Calculated properties

crystal  symmetry  case  theory  remark  result
hydroxylated α-Al₂O₃(0001) surface with 15.3 bridging OH groups per nm²  -  band of the symmetric C-H stretch of CH3 bonded to Al (2 modes per cell) at the reacting site after the step O-SiMe3* + AlMe3 → O-AlMe2* + SiMe4 (earlier: SiMe3(NMe2) binds at O-H and loses NMe2 as HNMe2), A_cell = 1.4 nm²  rev-vdW-DF2  not checked against measurements; the product may have lower forms  infrared intensity I_⊥ (per cell, field perpendicular to the surface plane) 1.9 km/mol
an O vacancy with added N near the interface of amorphous Al2O3 on amorphous InGa3Zn2O8  -  1.2 Å into the amorphous Al2O3 from interface 1  TASK  one site in one model; a metastable level in HSE06; the glass itself may hold the carrier; the same calculation in HSE06 missed its lab check  defect level (+2/+1) above E_V of a-InGa₃Zn₂O₈ 0.55 eV
adsorbate-free wurtzite-type ZnO(101̄0)  -  etch step (*Cl)2(*O)2(*OH)Zn → the surface without it + ZnCl2(g) (ZnCl2 leaving; once the site has reacted with 2 HCl), 1.34 nm² slab model  RPBE//r2SCAN+rVV10  not checked against measurements; a higher saddle may lie on the way; the products lie above the transition state; the saddle covers only part of the step; the saddle may be that of another motion  E_a 0.60 eV; overall E_a (max. rise from any state to a later one, incl. desorption) 1.65 eV
clean monoclinic HfO₂(1̄11) surface  -  Br atom (bonded to O of the surface) of reacted Br2 (split into Br (on Hf) and Br (on O)), surface coverage 0.76 nm⁻²  r2SCAN ΔSCF on r2SCAN+rVV10 geometries  not checked against measurements; other products may be lower; less sure, as electrons probably drifted into a level that the hole pulls down  Br 3d5/2 binding energy shift relative to Br bonded to Br in gas-phase Br₂ -1.50 eV; final-state contribution ΔE_final to the Br 3d5/2 BE shift from Br bonded to a neighboring Br in gaseous Br₂ -1.65 eV
H₁₂Si₁₀₈ model of a-Si:H with 10% H  -  reaction Si-H + CH3OH → Si-OCH3 + H2 of one molecule with one Si-H bond, reaction at the bond whose TS lies lowest of those examined  r2SCAN on r2SCAN+rVV10 geometries  barely checked against measurements; a learned potential made the glass; probably about 0.2 eV too low, to judge by coupled cluster on molecules  E_TS − E(lowest state of the molecule beside the bond) 1.37 eV
single Zn adatom on diamond(111) passivated by one H per top-layer C atom  -  -  r2SCAN+rVV10  -  minimum adatom–H distance at the TS of the lowest-barrier hop 2.91 Å; transition-state height above the clean surface's topmost atom, for the lowest-barrier hop 2.60 Å; Bader charge in the transition state (TS) of the easiest hop 0.01 e; size of the adatom's Hirshfeld spin moment at the activated state of the easiest hop 0.00 μ_B
wurtzite GaN  P63mc  Mn on Ga's site next to interstitial Li, charge 0, spin 5/2, about Cs symmetry, nucleus: Ga with 4 N at 1.90 to 1.96 Å, 3.09 Å from the atom with the most spin, mean of 2 alike  HSE06  the isotropic part lacks core polarization  Fermi contact term for ⁶⁹Ga 10.3 MHz; dipolar hyperfine coupling T(⁶⁹Ga) (A∥ = A_iso + 2T) 0.73 MHz
reaction Al(CH3)2Cl* → Al(CH3)2* + Cl* on Al-terminated γ-TiAl(110) precovered with 6.6 I per nm²  -  lateral cell area: 1.37 nm²  rev-vdW-DF2  the surface itself rearranges; the layer rearranges into a higher form than its reference, and a lower one may exist; may include a further rebuilding of the surface  breaking Al-Cl bond distance at the TS 2.74 Å; TS imaginary mode frequency with a frozen slab (absolute value) 52 cm^-1; net Bader charge of the adsorbate at the transition state -0.11 e; ΔE_ZPE‡ for the forward reaction 0.00 eV
luzonite Ga₀.₇₅Al₀.₂₅As  -  Pd_Ga defect, alloy with ordered site occupancies  HSE06  less sure for a partly filled d or f shell  donor level (0/+) above E_v 0.24 eV; donor level (0/+) below E_c 1.44 eV; acceptor level (-/0) above E_v 0.64 eV; acceptor level (-/0) below E_c 1.03 eV; double acceptor level (2-/-) above E_v 1.14 eV; double acceptor level (2-/-) below E_c 0.53 eV
amorphous silicon nitride with excess silicon and 13 at.% incorporated H (SiN:H, simulated as Si₅₂N₅₆H₁₆)  -  reaction Si-H + HBr → Si-Br + H2 of one molecule with one Si-H bond, at one 1.5 Å bond picked for a low transition state and for a low product, with the attacked Si bonded to 1 H, 2 N and 1 Si, and the leaving H to 1 Si  PBE0-D3(BJ) on r2SCAN+rVV10 geometries  the glass is a bond-switching model  calculated electronic gap of the cell at k = 0 before the gas molecule enters 4.08 eV; calculated band gap E_g of the simulation cell (Γ point, pre-reactive complex) 4.08 eV; calculated gamma-point energy gap of the simulation cell at the TS geometry 3.85 eV; calculated cell bandgap at the Γ point after the reaction 4.06 eV
amorphous-phase GeSe₂  -  reaction Ge-Se + HF → Ge-F + H-Se of one molecule with one Ge-Se bond, single typical site: bond length 2.37 Å, Ge under attack with 4 Se neighbors, departing Se with 2 Ge neighbors and a bond angle of 98°  PBE0-D3(BJ) on r2SCAN+rVV10 geometries  a learned potential made the glass  calculated electronic gap of the cell at k = 0 before the gas molecule enters 2.25 eV; calculated band gap E_g of the simulation cell (Γ point, pre-reactive complex) 2.20 eV; calculated cell bandgap at the Γ point after the reaction 2.26 eV
GaF₃ (bulk)  R-3c  etch reaction GaF3(s) + Hacnac(g) → GaF2(acnac)(g) + HF(g) (acnac = 4-iminopent-2-en-2-olate)  ωB97M-V//r2SCAN+rVV10  only r2SCAN+rVV10 has a lab check's verdict  overall energy of reaction per atom etched 1.59 eV
Q³ α-cristobalite SiO₂(101) surface (4.9 SiOH nm⁻²)  -  band of the Si-O stretch of OH bonded to Si (one mode per cell) at the reacting site after the step O-H* + Hf(OEt)4 → O-Hf(OEt)3* + EtOH, A_cell = 1.6 nm²  GGA-PBEsol  not checked against measurements; the product may have lower forms; rough, from few k-points  sum of the two in-plane components of the infrared intensity per cell 100 km/mol
Si₂₈B₂₄N₅₄C₈H₁₀ model of amorphous SiBCN with 8 at.% hydrogen  -  reaction Si-N + HBr → Si-Br + H-N of one molecule with one Si-N bond, at one 1.66 Å bond picked as typical, with the attacked Si bonded to 3 N and 1 C, and the leaving N to 1 B and 1 Si at an angle of 144° to the bond, before the molecule comes  r2SCAN+rVV10  the glass is a bond-switching model  atoms-in-molecules (AIM) charge on the Si undergoing attack 3.01 e; Bader charge of the leaving nitrogen -2.19 e
intermediate in the aqueous cleavage of the Hf-N bond of HfF₃-NH₂ (a cluster model of the oxidised surface of a nitride of Hf) by HF  -  3 further explicit waters, etchant at 1 mol/L, a path on which the metal first binds the new group; at this point: with the bond whole and a new group other than water on the metal  B3LYP-D4/C-PCM  -  length of the Hf–N bond to the leaving group 2.368 Å; Hf-O bond length (entering group) 2.222 Å; ∠(new ligand–central atom–leaving group) 85 deg
θ_O = 0.5 ML on Mo(110), threefold hollow sites, (2×1)  -  band of the symmetric Si-C stretch of CH3 bonded to Si (one mode per cell) at the reacting site after the step SiMe3(NMe2) → SiMe3* + NMe2*, A_cell = 1.1 nm²  GGA-PBEsol  the product may have lower forms  d_avg of the bonds involved in the stretching mode 1.864 Å
tetragonal PbZr₀.₅Ti₀.₅O₃(001) thin film (space group P4mm) with chromium (001) top and bottom electrodes shorted together  -  16 cation planes thick, ending in (Zr,Ti)O2 below and PbO above, ordered alloy, bcc Cr strained to fit the film, abrupt single-domain model, at the top electrode  r2SCAN+rVV10  this method missed its lab check; sensitive to spin; carriers spilled into the film in r2SCAN+rVV10, so barriers and fields reflect a pinned band edge, not the interface; electrons in the film probably pin an interface's barrier; includes any change in the interface's bonding  ferroelectric modulation of the electron barrier height (polarisation away from minus towards the electrode) -0.21 eV
Si dangling bond (backed by two Si and one O) with added F near the interface of SiO2 on Si0.75Ge0.25(001) strained to Si  -  0.8 angstroms inside the Si₀.₇₅Ge₀.₂₅ from interface 2  r²SCAN  one site in one model; the site was built around H, so may be tight; a lower structure may be missing; not checked against measurements  detachment energy of fluorine as a free atom, with the charge state staying at 0 5.83 eV; binding energy (BE) relative to gas-phase atomic F (E_F − E_VBM = 0 in Si₀.₇₅Ge₀.₂₅, positive means bound) 5.77 eV; E_b vs. free F atom (E_F = E_v + E_g/2 in Si₀.₇₅Ge₀.₂₅, > 0 if bound) 5.83 eV; energy released on binding a free F atom with the Fermi level at the bottom of the Si₀.₇₅Ge₀.₂₅ conduction band 5.83 eV
β-Si3N4  P63/m  Pd on Si's site, charge 0, spin 1, about C1 symmetry, nucleus: Si with 4 N at 1.69 to 1.74 Å, 3.1 Å from the atom with the most spin  HSE06  the ground state is unsure  N↑ − N↓ in the atom's Voronoi cell 0.007 electrons; site-projected net spin of s character (PAW sphere) 0.001 electrons; site-projected net spin of p character (PAW sphere) 0.001 electrons; d-orbital spin population in the atom's PAW sphere 0.004 electrons
amorphous oxide of In and Ga in the atomic ratio 2:1  -  In atom (with a share of the trapped electrons; neighbours O at 2.19, 2.22, 2.26, 2.29 and 2.64 Å; nearest metal Ga at 2.66 Å; 1.75 Å from the defect) at an O vacancy (charge 0; the missing O was bonded to 1 In and 2 Ga; nearest metals In at 1.8 Å, Ga at 1.8 Å, Ga at 2.7 Å, Ga at 3.0 Å and In at 3.6 Å)  LAK ΔSCF on r2SCAN geometries  not checked against measurements; a learned potential made the glass; the structure isn't a minimum in HSE06; it may ionize in a larger cell  In 3d XPS binding energy shift vs. the mean over In atoms in the defect-free film -0.50 eV
hydrogen-doped cubic SrTiO₃ (space group Pm-3m), 2.08% O-site substitution, 1.0×10²¹ cm⁻³  -  without spin-orbit coupling, periodic arrangement of neutral dopant atoms, undoped bulk r2SCAN cell dimensions  LAK on r2SCAN geometries  the same calculation in HSE06 missed its lab check  calculated band gap change of the undoped host at the same electron concentration in a jellium background 0.090 eV; optical mass of the pristine host at the same free-electron density with compensating jellium 0.772 m₀; intraband plasma frequency of the pure host at equal electron doping with a homogeneous neutralizing background 1.37 eV
amorphous In-Ga-Zn-O (In:Ga:Zn = 3:2:1)  -  Zn atom (bonded to 4 O; 3.64 Å from the defect) at an O vacancy (charge 0; the missing O was bonded to 1 In, 1 Ga and 1 Zn; nearest metals In at 1.8 Å, Ga at 2.5 Å, Zn at 2.6 Å, Zn at 2.7 Å and In at 3.3 Å)  HSE06 on r2SCAN geometries  such values missed their lab check; a learned potential made the glass; it may ionize in a larger cell; the sign means little, as η is near 1  ⁶⁷Zn quadrupolar coupling constant C_Q -19.0 MHz
Pd2Si  P-62m  Zr on Pd's site, the lowest of the inequivalent sites  PBEsol on r2SCAN geometries  not checked against measurements; the whole cell distorts, so it may depend on the cell's size  Zr impurity formation energy, referenced to bulk Zr and bulk Pd -0.26 eV
HBr adsorbed on bare tetragonal SrTiO₃(001) with SrO termination  -  undissociated, 0.83 molecules/nm²  r2SCAN+rVV10 in VASP  not checked against measurements; the real surface's reconstruction is left out; at best metastable, as a reacted form is lower in r2SCAN+rVV10  adsorption energy (negative if bound) -0.43 eV